Calculated properties

Formula & Space group & Case & Theory & Remark & Result \\
\hline
tetragonal Ca$_2$Ag (101) surface & I4/mcm, #140 & 12.2 Å thin film & OFR2 & doubtful & density of states within about 0.2 eV of the Fermi level 0.789 states/eV per atom \\
WAl5 & P6322 & Sb substituting for Al (site 1 of 3), 1 in 30 & vdW-DF-C09 & - & density of states within about 0.4 eV of the Fermi level 0.244 states/eV per atom \\
L12 ZrAl$_3$ & Pm$\bar{3}$m, #221 & neutral V$_{Zr}$ center, in the aluminum-rich limit, using a cell of 32 atoms & MS2 & doubtful: it includes the strain energy of another functional's geometry & formation energy -0.25 eV \\
trigonal Cr$_2$Se$_3$ & P$\bar{3}$1c, #163 & - & LDA & doubtful: the average over energy may be far from the value at the Fermi level itself, and can even change the other way & spin polarisation near the Fermi level 81.00 % \\